We ran r2SCAN molecular dynamics on one impact of a neutral 50 eV Xe atom on clean (-111) surface of monoclinic HfO2 (incident along the normal, aimed at a point 0.1 Å from the highest Hf atom, on a line that passes 1.69 Å from O at the top and 0.10 Å from Hf 0.9 Å below the top, slab at 0 K, depths below the host's highest atom, negative above it) (remark: one trajectory, not a mean) and found that its gain in potential energy (at 45.4 fs) is 25.13 eV, its gain in potential energy (at 81.2 fs) is 18.98 eV, its gain in potential energy (at 110.9 fs) is 28.08 eV, its gain in potential energy (at 139.2 fs) is 32.05 eV, its gain in potential energy (at 167.8 fs) is 32.90 eV and its gain in potential energy (at 209.6 fs) is 29.27 eV. We ran r2SCAN+rVV10 on the band of the O-C stretch of CH3 bonded to O (2 modes per cell) at the reacting site after the step O-H* + Si(nPr)(OMe)3 → O-Si(nPr)(OMe)2* + MeOH on α-cristobalite SiO2(101) with 4.9 single silanols per nm² (1.6 nm² cell) (remark: such values missed their lab check in r2SCAN+rVV10; the product may have lower forms) and found that its harmonic wavenumber of the band's lowest mode is 1086 cm-1 and its harmonic wavenumber of the band's highest mode is 1097 cm-1.